Computed values

1. gallium zinc oxide (amorphous, 2 Ga per 1 Zn), O atom (bonded to 2 Ga and 1 Zn; 3.50 Å from the defect) at an O vacancy with one H 3.5 Å away (charge -1; as H on metal; the missing O was bonded to 2 Ga and 1 Zn; the metals nearest to the vacant site are Ga at 1.3 Å, Ga at 1.8 Å, Zn at 2.1 Å, Ga at 3.2 Å and Ga at 3.5 Å): r²SCAN (remark: not checked against measurements; a learned potential made the glass; metals trap two of the electrons; without the cell's charged background, about 0.2 eV higher per unit of positive charge; with the core hole its sign may differ) initial-state ΔBE(O 1s) vs. the O mean in the defect-free film -0.33 eV, initial-state oxygen 1s core-electron binding energy minus that of the same atom without the defect -0.12 eV
2. polar orthorhombic (Pca21) HfO$_{2}$ with Ho on 6.25% of the cation sites and compensating vacancies on 1.56% of the O sites, zero pressure, single Hf$_{30}$Ho$_{2}$O$_{63}$ SQS realization, uniform (no nucleation or domain walls) switching via Pbcm with through-plane O displacement past the cations: r2SCAN+rVV10 mean anion displacement relative to the cations 0.703 angstrom, Z* of an anion averaged over its travel -2.03 e
3. BN (P63mc), wurtzite structure, in tension along [2-1-10], other stresses relaxed: PBEsol (remark: the same calculation in r2SCAN missed its lab check; in r2SCAN an instability sets in before the peak) tensile σ$_{ideal}$ (first true-stress peak) 96.0 GPa
4. CH$_{3}$CH$_{2}$OH on Mo(110) in the presence of preadsorbed EtCp (2.3 ligands/nm²), supercell area of 1.75 nm²: RPBE//rev-vdW-DF2 (remark: the same calculation in rev-vdW-DF2 missed its lab check on clean surfaces; the clean surface's cell may differ in width; it binds differently on the clean surface) ΔE$_{ads}$ relative to the clean surface (positive = weaker adsorption) 0.53 eV
5. the reactant complex of the gas-phase protolysis Ga(C2H5)2(CH3O) + CH3OH → Ga(C2H5)(CH3O)2 + C2H6, singlet: ωB97M-V//ωB97X-D3(BJ) (remark: not checked against measurements) ΔH_298 with respect to the isolated reactants -60.6 kJ mol⁻¹
6. zinc-blende ZnS (F-43m), $\mathrm{Pb_{Zn}}$ center, overall spin moment 0 μB when the defect charge is +2, 1 μB when it is +1: HSE06 (remark: such barriers missed their lab check, and real ones can be far lower) classical barrier for electron capture at charge state +2 (configuration-coordinate diagram) 1.80 eV, electron capture barrier from Marcus theory (initial charge state +2) 2.08 eV, classical thermal barrier for hole capture from the 1D configuration-coordinate model, starting charge state +1 0.01 eV, Marcus barrier height for hole trapping at the defect with charge +1 0.00 eV
7. amorphous In-Ga-Zn oxide (In:Ga:Zn = 1:2:1), O atom (neighbours Ga at 1.75 Å (which has 3 O), Zn at 1.98 Å (4 O), In at 2.25 Å (6 O); 3.41 Å from the defect) at an O vacancy (charge +2; the missing O was bonded to 2 In and 1 Ga; nearest metals Ga at 2.4 Å, In at 2.4 Å, In at 2.4 Å, Zn at 3.0 Å and In at 3.6 Å): r²SCAN (remark: such values missed their lab check; a learned potential made the glass) C_Q(¹⁷O) -5.16 MHz, quadrupole asymmetry parameter η 0.83
8. one N atom on suspended monolayer hexagonal BN with a 21.8° tilt boundary composed of pentagon and heptagon rings that has B–B bonds, where it lands from above, the relaxed defect's two sides differing and one being called the upper: r2SCAN+rVV10 height above the sheet's mid-plane 1.36 angstrom, N Bader charge -1.58 e, magnetic moment in the PAW sphere of N 0.65 μB, closest N···B contact distance between guest and sheet 1.43 angstrom, largest atomic shift in the 2D host lattice 0.52 angstrom, magnetic moment from the integrated net spin density 1 μB
9. clean GaN(10-10) surface, surface Ga atom (bonded to 4 N, and to Al of the adsorbate; 1.1 Å below the adsorbate-free surface's top heavy atom) beside reacted AlMe2Cl (split into CH3AlCl (on Ga and N) and CH3 (on Ga)), surface coverage 1.01 nm⁻²: r2SCAN ΔSCF on r2SCAN+rVV10 geometries (remark: its lab check passed, but had no case like this; other products may be lower) ΔBE(Ga 2p3/2) vs. the substrate peak 0.24 eV, initial-state term of ΔE$_{B}$(Ga 2p3/2) relative to the substrate line 0.26 eV, final-state relaxation term in BE(Ga 2p3/2) − BE(substrate Ga 2p3/2) -0.02 eV
10. Si(100)-(2×1), with one F on each dimer atom, one impact of a neutral 50 eV Ar atom, incident at 75° from the normal, on a line that passes 1.24 Å from F 1.5 Å above the top and 0.74 Å from F 1.5 Å above the top, slab at 0 K, at the moment of the greatest force on the projectile: PBEsol on r2SCAN geometries (remark: not checked against measurements; one trajectory, not a mean) potential energy with respect to the substrate at rest and the projectile at infinite separation 5.61 eV
11. fluorosilicate glass (SiOF) with 7 atomic percent fluorine (model composition Si$_{36}$F$_{8}$O$_{68}$), reaction Si-O + HBr → Si-Br + H-O of one molecule with one Si-O bond, reacted state of a reactive Si–O bond of 1.63 Å, one chosen for a low product, attacked Si bound to 4 O, leaving O bound to 2 Si, angle 128° to the bond: r2SCAN+rVV10 (remark: the glass is a bond-switching model) d(Si–O) between the attacked and leaving atoms 3.38 angstrom, Si–Br distance (attacked atom to the molecule's Br) 2.21 angstrom, r(Br_mol···H_transferred) 5.39 angstrom, distance of the transferred hydrogen atom from the leaving oxygen atom 0.97 angstrom
12. clean (111) surface of iridium, band of the bend of CH bonded to two C and Ir (mixed with the C-C stretch of CH bonded to two C and Ir; the highest in wavenumber of 5 such; 2 modes per cell) at the reacting site after the step RuCp2 → Ru(C5H5)* + C5H5*, 1.0 nm² surface cell: rev-vdW-DF2 (remark: such values missed their lab check in r2SCAN+rVV10; the product may have lower forms) harmonic vibrational frequency (intensity-weighted average) 1332 1/cm
13. ferroelectric orthorhombic hafnium oxide, $\mathrm{N_{O}}$–$\mathrm{Al_{Hf}}$ complex, charge -1, spin 1/2, on the O site with 3 Hf at a mean 2.10 Å, about C1 symmetry, nucleus: O with 4 Hf at 2.12 to 2.27 Å, 2.91 Å from the atom with the most spin: DD-PBE0 on HSE06 geometries (remark: the electron may be partly the host's own) ¹⁷O Fermi contact term -5.77 MHz, ¹⁷O dipolar hyperfine coupling T (A∥ = a$_{iso}$ + 2T) -3.16 MHz, e²qQ/h for ¹⁷O -1.10 MHz, ∫(ρ↑ − ρ↓) dV over the atom's Voronoi cell 0.019 electrons
14. bixbyite indium oxide, $\mathrm{N_{O}}$–$\mathrm{Hf_{In}}$ complex, charge 0, on the In site with 6 O at 2.13 to 2.23 Å, atom: In with 1 N at 2.13 Å and 5 O at 2.17 to 2.27 Å, 2.1 Å from the defect: r²SCAN net Bader charge on In in the ground state 1.87 e, In Bader charge variation ΔQ with respect to the perfect lattice -0.06 e
15. (101) α-cristobalite SiO$_{2}$ bearing 4.9 NH$_{2}$ groups per nm², etch step (*O)2SiF2 + HF(g) + NH3(g) → (*O)SiF3 + *OH + NH3(g) (HF breaking the Si-O back bond, with NH3 as the proton's relay; once the site has reacted with 1 HF), cell area 1.63 nm²: HSE06-D3(BJ)//r2SCAN+rVV10 (remark: the surface is metastable, as it has a lower form) theoretical thin-slab energy gap before the reaction step, taking surface states into account 6.05 eV, vacuum-referenced highest occupied eigenvalue of the slab prior to the step -6.88 eV, slab LUMO energy vs. vacuum before the reaction step -0.83 eV
16. reaction Al(C2H5)2(acac)* → Al(C2H5)(acac)* + C2H5* on Al-terminated NiAl(100), acac: acetylacetonate: rev-vdW-DF2 transition-state Al–C bond length for the bond being broken 2.13 angstrom, magnitude of the imaginary vibrational wavenumber at the saddle point, slab kept rigid 58 1/cm, transition-state net Bader charge of the adsorbate -1.91 e, ZPE correction to E$_{a}$,fwd 0.01 eV
17. SiMe3(NMe2) adsorbed on bare Re(0001), coverage 0.95 per nm², intact: rev-vdW-DF2 (remark: the same calculation in r2SCAN+rVV10 missed its lab check) ΔE$_{ads}$ (negative means binding) -1.15 eV
18. 4H-silicon carbide, $\mathrm{Sc_{Si}}$–$\mathrm{Mg_{Si}}$ complex, 4H polytype, charge 0, spin 3/2, on the hexagonal site of Si and the quasi-cubic site of Si, about Cs symmetry, nucleus: Si with 4 C at 1.82 to 1.89 Å, 1.82 Å from the atom with the most spin, mean of 2 alike: PBEsol on HSE06 geometries (remark: the ground state is unsure; the isotropic part lacks core polarization) ²⁹Si Fermi contact term 6.55 MHz, ²⁹Si dipolar hyperfine coupling T (A∥ = a$_{iso}$ + 2T) 0.06 MHz
19. diffusion of the pair of substitutional Si and a vacancy on Ni sites along the coincidence interface of NiAl(110) with Si-terminated 3C-SiC(111), 10:14 surface unit cells, twist angle 10.9°, in-plane strain in SiC of 1.4% and -0.6%: PBEsol (remark: the same calculation in r2SCAN missed its lab check; an idealized interface; the defect's lowest form includes an antisite, and might come apart) energy change on moving the defect from bulk NiAl to the boundary (negative if energetically favourable) -1.04 eV
20. melt-quenched amorphous InGaZnO$_{4}$ (quench rate 3 K/ps), O atom (neighbours Ga at 1.88 Å (which has 4 O), Ga at 2.03 Å (5 O), In at 2.12 Å (5 O); 2.09 Å from the defect) at an O vacancy (charge +2; the missing O was bonded to 1 In, 1 Ga and 2 Zn; nearest metals Ga at 1.9 Å, In at 2.1 Å, Zn at 2.5 Å, Zn at 2.5 Å and In at 3.7 Å), 1 eV broadening, energies calibrated against the measured ZnO peak: r2SCAN with a full core hole (remark: not checked against measurements; a learned potential made the glass) O K-edge XAS peak cross-section (1st of 2 peaks) 1.29 Mb, σ$_{abs}$ at O K-edge peak 2 of 2 0.58 Mb
21. indium gallium oxide (amorphous, 2 In per 1 Ga), O atom (of a hydroxyl; neighbours Ga at 1.91 Å (which has 4 O), Ga at 1.95 Å (5 O); H at 1.016 Å; 1.02 Å from the defect) at interstitial H (charge +1; as a hydroxyl; nearest metals Ga at 2.3 Å, Ga at 2.5 Å, In at 2.7 Å, In at 3.1 Å and In at 3.3 Å): r2SCAN with a full core hole (remark: such values missed their lab check; a learned potential made the glass; includes a lasting rearrangement of the glass) O K-edge absorption onset shift relative to the same atom without the defect 1.37 eV, defect-induced shift of the same atom's O K-edge absorption centroid 1.42 eV
22. rock-salt CaO with 1 Sr for Ca in 16 formula units, stress-free, space group Im-3m, pseudocubic axes a ≤ b ≤ c, single domain at 0 K and fixed strain: r2SCAN+rVV10 with PBEsol's Born charges and ε∞ (remark: not checked against measurements) relative permittivity ε$_{r}$ in the c direction from the D–E chord between ±1 MV/cm 14.7, induced dipole moment per unit volume along c in a 1 MV/cm field 1.22 μC/cm², stored energy density at 1 MV/cm along the c axis 0.61 J/cm³
23. a Ga vacancy near the interface of Al2SiO5 on GaN(0001), 0.8 Å into the GaN from interface 1, the Ga face, (0001), of GaN against Al2SiO5, at a site bonded to 3 N + 1 O: r²SCAN (remark: one site in one model; one charge is only metastable; the defect moves or rebonds away from this site; includes a wider rearrangement of the stack; not converged with the cell's size; the same calculation in HSE06 missed its lab check) +4/+3 trap level above the GaN valence band edge -0.48 eV
24. amorphous Ga-Zn oxide (Ga:Zn = 1:5), Zn atom (bonded to 3 O and 1 H; to 4 O without the defect; 1.67 Å from the defect) at interstitial H (charge -1; as H on metal; nearest metals Zn at 1.6 Å, Zn at 1.7 Å, Ga at 3.3 Å, Zn at 3.4 Å and Zn at 3.5 Å): r²SCAN (remark: such values missed their lab check; a learned potential made the glass; usually not the lowest form at this charge; includes a lasting rearrangement of the glass) ⁶⁷Zn quadrupolar coupling constant C_Q 27.5 MHz, quadrupole asymmetry parameter η 0.35
25. InN (indium nitride), $\mathrm{Zr_{In}}$ center, q = +1, defect density 1×10²⁰ cm⁻³, RTA at 300 K, without phonon-carrier scattering: HSE06 (partly with r2SCAN force constants) + T-matrix and Boltzmann transport (remark: the same calculation in r2SCAN missed its lab check on dopants that give free carriers; the defect's scattering is probably a little low) frequency below which phonons carry 50% of the heat 2.0 THz, phonon mean free path at 50% cumulative thermal conductivity 370 nm
26. baddeleyite (zirconia), $\mathrm{F_{i}}$–$\mathrm{Ti_{Zr}}$ complex, charge -2, spin 1/2, about C1 symmetry, nucleus: Ti with 7 O at 1.97 to 2.44 Å, part of the defect and with the most spin: DD-PBE0 on HSE06 geometries ∫(ρ↑ − ρ↓) dV over the atom's Voronoi cell 0.895 electrons
27. rhombohedral LaAlO3 (R-3c), vacancy of O, net spin 0 μB at charge +2 and 1 μB at charge +1: HSE06 (2+/1+) double donor level above the valence band 3.53 eV, (2+/1+) double donor level below the conduction band 1.93 eV
28. vacant O site near the amorphous Al$_{2}$O$_{3}$/monolayer WSe$_{2}$ interface, depth 5.5 Å in a-Al$_{2}$O$_{3}$ from interface 2, 3-fold Al-coordinated site, E$_{F}$ = E$_{V}$(1L-WSe$_{2}$), O$_{2}$ molecule as reference: HISS (remark: one site in one model; not checked against measurements) defect formation energy in charge state +1 5.38 eV, defect formation energy in charge state 0 6.43 eV
29. amorphous In-Ga-Zn oxide (In:Ga:Zn = 4:1:1), O atom (bonded to 3 In and 1 Zn; to 2 In and 1 Zn without the defect; 3.60 Å from the defect) at an O vacancy holding two H (charge +2; as one H on metal and a hydroxyl; the missing O was bonded to 4 In; nearest metals In at 2.1 Å, In at 2.3 Å, In at 2.5 Å, In at 2.6 Å and Ga at 3.3 Å): r²SCAN (remark: not checked against measurements; a learned potential made the glass; without the cell's charged background, about 0.2 eV higher per unit of positive charge; with the core hole its sign may differ) initial-state ΔBE(O 1s) vs. the O mean in the defect-free film 0.28 eV, initial-state oxygen 1s core-electron binding energy minus that of the same atom without the defect 0.45 eV
30. wurtzite AlN (P63mc), Hf on Al's site next to Zr on Al's site, charge -1, spin 1/2, about Cs symmetry, nucleus: N with 3 Al at 1.87 to 1.88 Å, 1 Hf at 2.14 Å and 1 Zr at 2.67 Å, 2.67 Å from the atom with the most spin: r2SCAN on HSE06 geometries e²Qq/h (¹⁴N) -1.03 MHz, ∫(ρ↑ − ρ↓) dV over the atom's Voronoi cell 0.056 electrons
31. gaseous BMe3(SMe2), name: (dimethyl sulfide)trimethylboron: binary-encounter-Bethe (BEB) theory on G0W0 levels//ωB97X-D3(BJ) (remark: not checked against measurements) k$_{iz}$ (Maxwellian, T$_{e}$ = 2 eV) 5.5e-16 m³/s, k$_{iz}$ (Maxwellian, T$_{e}$ = 3 eV) 4.7e-15 m³/s, k$_{iz}$ (Maxwellian, T$_{e}$ = 5 eV) 3.1e-14 m³/s, k$_{iz}$ (Maxwellian, T$_{e}$ = 10 eV) 1.6e-13 m³/s
32. Mo on Hf's site in a stack of monoclinic HfO2(010) between Mo(110) electrodes, in monoclinic HfO$_{2}$, 10.4 Å from the outermost electrode layer at interface 1, site with 7 O nearest neighbours, areal density 9.4×10¹³ cm⁻²: LAK (remark: one site in one model) q at E$_{F}$ of the electrode -1 e, Bader charge transfer from defect to electrode, in electrons gained by the electrode -0.26, q$_{B}$(Mo), the net Bader charge 1.99 e